Computed values

| crystal | symmetry | system | theory | remark | result | experimental value |
|---|---|---|---|---|---|---|
| HfSnO4 | Cmmm | (010) surface | r2SCAN meta-GGA | - | specific surface energy 1.2 J m⁻² | - |
| ThPd2 | I4/mmm | - | r2SCAN meta-GGA | - | K0 125 GPa | - |
| CuNbO3 | C2/c | - | r2SCAN meta-GGA | - | mass density 4.71 g/cm^3; energy relative to competing phases 47 meV atom⁻¹; cohesion energy 5.90 eV/atom | - |
| TiAl2 | Immm | (015)-oriented surface | r2SCAN meta-GGA | - | specific surface energy 1.3 J m⁻² | - |
| Ag4GaTa3O12 | P21/m | - | r2SCAN meta-GGA | - | modulus of rigidity (G) 86 GPa; Young's modulus E 225 GPa | - |
| Na2InGaGe4N8 | P1 | - | r2SCAN+rVV10 | - | formation energy -0.4 eV/atom | - |
| Dy2Ru2GaSi3 | Amm2 | V_Dy⁰ defect | r2SCAN meta-GGA | 4f moments left out | total magnetic moment change ΔM upon vacancy formation 0.00 μ_B | - |
| NaSbSe2 | Fd-3m | - | r2SCAN+rVV10 | - | mass density 4.99 g/cm^3; energy relative to competing phases 26 meV atom⁻¹; cohesion energy 3.05 eV/atom | NaSbSe2 (β, NaCl type, high-temperature modification, Fm-3m): density 4.68 g/cm³ (directly measured, not X-ray density) |
| Hg3W4S8 | R3m | - | r2SCAN meta-GGA | - | formation energy -0.7 eV/atom | - |
| SrMgSiO4 | Pnma | (110)-oriented surface | r2SCAN meta-GGA | - | specific surface energy 1.3 J m⁻² | - |
| MgSc2HfTe6 | P-31m | - | r2SCANh | - | formation energy -1.3 eV/atom | - |
| K2Zn21Se22 | P-4m2 | - | r2SCAN+rVV10 | - | modulus of rigidity (G) 28 GPa; Young's modulus E 72 GPa | - |
| α-LiGaO2 | R-3m | - | r2SCAN+rVV10 | - | mass density 5.18 g/cm^3; energy relative to competing phases 18 meV atom⁻¹; cohesion energy 4.82 eV/atom | LiGaO2 (phase not stated): density 4187 kg/m³ (single crystal, orthorhombic 2mm) |
| Dy2Pt2O7 | Imma | - | HSE06 hybrid DFT | 4f levels left out | theoretical electronic band gap 3.0 eV | - |
| Lu2S3 | R-3m | - | r2SCAN+D4 | - | mass density 6.19 g/cm^3; energy relative to competing phases 92 meV atom⁻¹ | Lu2S3 (corundum, R-3c): density 6.26 g/cm³ |
| V4Se3S | P-6m2 | - | HSE06 hybrid DFT | - | theoretical electronic band gap 2.4 eV | - |
| Li2Pr2Ge3 | Cmcm | - | r2SCAN meta-GGA | - | K0 65 GPa | - |
| Rb4BaCa3Zr2O10 | C2 | - | r2SCAN meta-GGA | - | net magnetization 0.0 μ_B/atom | - |
| Sr2Bi2O5 | P21/m | - | HSE06 hybrid DFT | - | formation energy -2.0 eV/atom | - |
| LaNdO3 | R3c | - | r2SCAN meta-GGA | 4f moments left out | net magnetization 0.0 μ_B/atom | - |
| PbY2S4 | Cmcm | - | r2SCAN meta-GGA | - | mass density 4.89 g/cm^3; energy relative to competing phases 3 meV atom⁻¹; cohesion energy 5.17 eV/atom | PbY2S4 (orthorhombic, Cmc21): density 4.9719 g/cm³ (calculated from X-ray cell) |
| Aurivillius-phase SrBi4Ti4O15 | Cmc21 | elements: metals | r2SCAN meta-GGA | - | lowest energy change on exchanging the positions of two dissimilar atoms 0.07 eV | - |
| Ti4Nb2InB10S2 | P-6m2 | - | r2SCAN meta-GGA | - | Wulff-averaged surface energy 0.80 J m⁻²; fraction of the Wulff shape covered by the predominant {hkl} family 78 %; equilibrium morphology flatness 7.46; elongation ratio of the Wulff shape 1; ΔEf (5 nm particle) -0.894 eV/atom | - |
| BaSnF6 | R-3 | - | r2SCAN meta-GGA | - | r2SCAN electronic dielectric constant 2.33 | - |